DFT results

Ba3 Ge1 O1 (Pm-3m) by MACE-MPA-0 (machine-learned potential) → shear modulus (Hill average) 21.99 GPa, Young's modulus (Hill average) 55.98 GPa, elastic constant C11 78.55 GPa, elastic constant C12 22.39 GPa, elastic constant C44 18.65 GPa, Poisson's ratio (Hill average) 0.273
FeCo2B (Pna21) by PET-OMat-S (machine-learned potential) → shear modulus (Hill average) 91.16 GPa, Young's modulus (Hill average) 239.5 GPa, highest zone-centre vibration of the computed cell 616.2 cm⁻¹, energy of mixing from Fe3B and Co3B in the Pnma structure -7.286 meV/atom, Poisson's ratio (Hill average) 0.314, longitudinal speed of sound in a polycrystal 6.460 km/s